| Formula | Space group | System | Theory | Proportion of the vibrational mode's kinetic energy localised on the boron of the defect | Fractional contribution to the mode's kinetic energy from the largest contributor of 3 nitrogen atoms 1.53 Å from the defect's boron | Mode kinetic energy fraction on N at 1.53 Å from the defect B atom (2nd highest value among 3 such neighbors) | Fraction of the mode's kinetic energy on an N atom 1.53 Å from the defect's B (3rd largest fraction among 3 such atoms) | Vibration angle of the defect's B atom with respect to the c-axis [deg] |
|---|---|---|---|---|---|---|---|---|
| wurtzite GaN | P63mc | B on Ga's site next to Mn on Ga's site, charge +2, Cs symmetry, local vibrational mode: the highest of 8 found about its light atoms | DFT (r2SCAN) | 0.67 | 0.15 | 0.11 | 0.02 | 84 |